Be3SiB2 (I-42d, no. 122); DFT (r2SCAN); net magnetization 0.00 Bohr magnetons per atom
LiNbO3-type FeScO3 (R3c); r²SCAN+rVV10; net magnetization 0.00 Bohr magnetons per atom
Li2LaPd2 (I4/mmm, no. 139); DFT (PBEsol); net magnetization 0.00 Bohr magnetons per atom
Cu3MnO6 (P-3m1, no. 164); r²SCAN+U; net magnetization 0.40 Bohr magnetons per atom
KTlCoWO6 (Imm2); r²SCAN+U; net magnetization 0.00 Bohr magnetons per atom
BaZr(BO3)2 (R-3, no. 148); hybrid DFT (HSE06); net magnetization 0.00 Bohr magnetons per atom
Cu3Be2F13 (R-3); DFT (r2SCAN) (remark: the magnetic order is undecided); net magnetization 0.11 Bohr magnetons per atom
Yb2PdPb (Fm-3m, no. 225); DFT (PBE); net magnetization 0.00 Bohr magnetons per atom